ZnMnTi(PO4)3 [Cc]
functional: r2SCAN+U
mean on site force constant (Zn): 95 N/m
mean on site force constant (Mn): 353 N/m
mean on site force constant (Ti): 404 N/m
mean on site force constant (P): 979 N/m
mean on site force constant (O): 348 N/m

Pd3B [Pnma]
functional: r²SCAN
mean on site force constant (Pd): 151 N/m
mean on site force constant (B): 108 N/m

SrInF5 [C2/c]
functional: r²SCAN
mean on site force constant (Sr): 128 N/m
mean on site force constant (In): 364 N/m
mean on site force constant (F): 103 N/m

ZrRhSb [F-43m]
functional: r²SCAN
mean on site force constant (Zr): 185 N/m
mean on site force constant (Rh): 177 N/m
mean on site force constant (Sb): 177 N/m

Sr3CuFe2O8 [Pmm2]
functional: r2SCAN+U
mean on site force constant (Sr): 105 N/m
mean on site force constant (Cu): 263 N/m
mean on site force constant (Fe): 297 N/m
mean on site force constant (O): 130 N/m

CaIn2P2 [R-3m]
functional: r2SCAN+rVV10
mean on site force constant (Ca): 71 N/m
mean on site force constant (In): 119 N/m
mean on site force constant (P): 130 N/m

Sc3S4 [C2/m]
functional: r²SCAN
mean on site force constant (Sc): 124 N/m
mean on site force constant (S): 130 N/m

BaTaF7 [P2_1/m]
functional: r²SCAN
mean on site force constant (Ba): 96 N/m
mean on site force constant (Ta): 728 N/m
mean on site force constant (F): 144 N/m